Computed values

[r2SCAN+rVV10//rev-vdW-DF2] dissociation of adsorbed Al(CH3)2F into adsorbed Al(CH3)2 and F on Rh(100) (remark: the same calculation in rev-vdW-DF2 missed its lab check; only an estimate, as no saddle converged; a reactant or product has no intact minimum): E_a,app (from the gas-phase reactant) = -0.67 eV
[RPBE//rev-vdW-DF2] surface reaction H2O2* → OOH* + H* over Mo(110) in the presence of 2.3 adsorbed acac groups per nm², 1.75 nm² cell, acac: acetylacetonate (remark: the layer has a lower arrangement that the search missed; only an estimate, as no saddle converged; a reactant or product has no intact minimum): E_a,app (from the gas-phase reactant) = 0.43 eV
[RPBE//rev-vdW-DF2] the reaction chd* → cyclo[CH2CHCHCHCHCH]* + H* on Ir(111) precovered with 5.8 CO per nm², 1.03 nm² cell, chd: 1,3-cyclohexadiene (remark: the layer rearranges into a higher form than its reference, and a lower one may exist; any barrier to entering the layer is left out): E_a,app (from the gas-phase reactant) = 1.29 eV
[RPBE//rev-vdW-DF2] the reaction Ru(Me-amd)2(CO)2* → Ru(Me-amd)2(CO)* + CO* on Ru(10-15) precovered with 5.9 NH per nm², 1.69 nm² cell, Me-amd: N,N'-dimethylacetamidinate (remark: the layer rearranges into a higher form than its reference, and a lower one may exist; the search may have missed a lower arrangement of the layer; any barrier to entering the layer is left out): E_a,app (from the gas-phase reactant) = 1.66 eV